Computed values

compound; symmetry; theory; result
monoclinic YCCl; C2/m, No. 12; PBE; "highest plasma frequency of any direction 5.03 eV; root-mean-square Fermi velocity 6.70 10⁵ m/s; resistivity times mean free path 26.1 10⁻¹⁶ Ω m²; resistivity times mean free path, along the best axis 14.2 10⁻¹⁶ Ω m²; spin polarisation of the current, negative for the minority spin 0.0 %; mean plasma frequency within the layers 4.47 eV"
Fe3Rh2Ge; P-3m1; r2SCAN+rVV10; "highest plasma frequency of any direction 4.92 eV; excess of the majority spin's squared plasma frequency over the minority's 17.2 eV²"
orthorhombic intermetallic Ba₃Hg₁₀In; Immm, No. 71; r2SCAN+rVV10; "highest plasma frequency of any direction 3.32 eV; difference between the highest and the lowest plasma frequency 0.78 eV"
monoclinic intermetallic Ca₃Zn₂Ga₂; C2/m, No. 12; r2SCAN+rVV10; "highest plasma frequency of any direction 3.23 eV; difference between the highest and the lowest plasma frequency 1.49 eV"